We ran DD-r²SCAN on substitutional Y on the Al site neighboring substitutional C on the N site (Y_Al–C_N) in aluminum nitride (AlN) (minimum-energy configuration at every charge state) (remark: the pair may not be bound; not checked against measurements) and found that its min eig(Pij), elastic dipole tensor, q = -1, EF − E_VBM = 0 (positive for expansion) is 7.7 eV, its median eigenvalue of Pij for q = -1 and EF = Ev (positive = lattice expansion) is 31.3 eV and its largest eigenvalue of the defect force-dipole tensor at charge -1, with the Fermi level at the valence band edge (positive when the defect expands the lattice) is 31.3 eV.

When a vacancy on the O sublattice neighboring substitutional Sr on the Hf site (V_O–Sr_Hf) in monoclinic hafnium dioxide (minimum-energy configuration at every charge state) is calculated with DFT (r2SCAN) (remark: not checked against measurements), the min eig(Pij), elastic dipole tensor, q = -2, EF − E_VBM = 0 (positive for expansion) is 6.9 eV, the median eigenvalue of Pij for q = -2 and EF = Ev (positive = lattice expansion) is 13.3 eV and the largest eigenvalue of the defect force-dipole tensor at charge -2, with the Fermi level at the valence band edge (positive when the defect expands the lattice) is 23.0 eV.

We ran DFT (r2SCAN) on substitutional Be on the Si site neighboring substitutional As on the Si site (Be_Si–As_Si) in 4H-silicon carbide (P6₃mc, #186) (minimum-energy configuration at every charge state) (remark: not checked against measurements) and found that its min eig(Pij), elastic dipole tensor, q = -1, EF − E_VBM = 0 (positive for expansion) is 0.0 eV, its median eigenvalue of Pij for q = -1 and EF = Ev (positive = lattice expansion) is 0.1 eV and its largest eigenvalue of the defect force-dipole tensor at charge -1, with the Fermi level at the valence band edge (positive when the defect expands the lattice) is 4.1 eV.